Computed values

Within r²SCAN molecular dynamics, one impact of a neutral 25 eV C atom on clean Si(100)-p(2×2) with buckled dimers (incident along the normal, on a line that passes 1.79 Å from Si at the top and 0.84 Å from Si 1.4 Å below the top, slab at 0 K) (remark: one trajectory, not a mean) is found to have a max. C depth relative to the highest host atom (positive below, negative above) of 3.71 Å, a shortest distance reached between the projectile and any silicon atom of 1.21 Å and a largest recoil energy imparted to any one silicon atom of the target of 9.96 eV.